First-principles data

- gas-phase ion-pair formation e⁻ + GeMe3(Me-amd) → GeMe2(Me-amd)⁺ + CH3⁻ + e⁻, Me-amd: N,N'-dimethylacetamidinato: r2SCAN-D4//ωB97X-D3(BJ) (remark: not checked against measurements) thermochemical threshold energy at 0 K 7.62 eV
- WSCl2⁻ formation by electron attachment to gas-phase WSCl3 with loss of a neutral chlorine atom: r2SCAN-D4//ωB97X-D3(BJ) (remark: not checked against measurements; a ground state's spin is unsure) thermochemical threshold energy at 0 K 2.05 eV